formula	space group	case	method	remark	lattice thermal conductivity along the most conductive direction at 300 K (dispersion-corrected r2SCAN+U) [W m⁻¹ K⁻¹]	directionally averaged isotopically pure lattice thermal conductivity κ<sub>lat</sub> at 300 K from the Boltzmann transport equation with r²SCAN+U [W m⁻¹ K⁻¹]	BTE-calculated LTC along the a axis at 300 K using r2SCAN+U [W m⁻¹ K⁻¹]	lattice thermal conductivity along the b axis at 300 K (BTE, r2SCAN+U) [W m⁻¹ K⁻¹]	lattice thermal conductivity along the c axis at 300 K (BTE, r2SCAN+U) [W m⁻¹ K⁻¹]
Cl1 F2 V1	No. 12	temperature: 300	r²SCAN+U+rVV10	without scattering by spins	9.5	6.02	1.04	7.52	9.53